When interstitial H in 4H-SiC in P63mc (4H polytype, charge -1, no free-carrier scattering, 1e20 defects/cm³, averaged over directions) is calculated with r2SCAN + T-matrix and Boltzmann transport (remark: this method missed its lab check on dopants that give free carriers; the defect's scattering is probably a little low), the lattice thermal conductivity at 200 K is 505 W/(m K), the lattice thermal conductivity at 400 K is 187 W/(m K) and the lattice thermal conductivity at 600 K is 119 W/(m K).